DFT results

[PET-OMAD-S (machine-learned potential)] Zr3Pd4As4 in I-42m, no. 121: volume = 20 A^3/atom
[vdW-DF] Hf3TaN in Pm-3m, no. 221 (remark: without LO-TO splitting): top zone-centre optical mode = 507 cm⁻¹
[Stillinger-Weber (force field)] Cd2Hg2ZnSe5 in R3m, no. 160, +1.2% isotropic strain within the (10-10) plane: energy difference ΔE with respect to the unstrained lattice = 2.297 meV atom⁻¹, direction-averaged in-plane stress σip (positive for tension) = 1.119 GPa
[r2SCAN] Cs3Ga3SbAs2H3 in R3, no. 146 (remark: doubtful): directionally averaged hole effective mass (harmonic mean) = 0.166 m0
[PET-OMat-S (machine-learned potential)] Zr3PtNi2Zn3 in P-62m, no. 189: lowest zone-center optical phonon frequency (negative if imaginary) = 90.18 cm⁻¹
[r2SCAN] Cs2Na2SeTe in P4mm: volume = 37 A^3/atom
[r2SCAN] YZrIn in I4mm, no. 107: electronic density of states near the Fermi level (within about 0.2 eV) = 0.714 states/eV per atom, mean Fermi speed = 3.796 10⁵ m/s, direction-averaged ωp = 3.694 eV, basal-plane Drude plasma energy ħω_p = 4.167 eV, Drude plasma energy ħω_p along the c axis = 2.493 eV, ⟨ρλ⟩ (orientational average) = 16.75 10⁻¹⁶ Ω m²
[PBEsol] CuAgCl2 in P-4m2, no. 115: C13 = 50.30 GPa, C33 = 67.20 GPa, C44 = 4.07 GPa, Poisson's ratio (Hill) = 0.453, longitudinal sound speed in the polycrystalline material = 3.377 km s⁻¹, transverse sound velocity vt of the polycrystalline aggregate = 0.986 km s⁻¹